DFT results

1. CH3* dissociation to CH2* and H* on the Mo(110) surface at a precoverage of 5.3 CH3 nm⁻², 1.12 nm² cell: harmonic transition-state theory on optB88-vdW//rev-vdW-DF2 (remark: the same calculation in rev-vdW-DF2 missed its lab check on clean surfaces' barriers; the layer rearranges into a higher form than its reference, and a lower one may exist) log10(k_rev/s⁻¹) at 300 °C, per site at unit coverages 4.3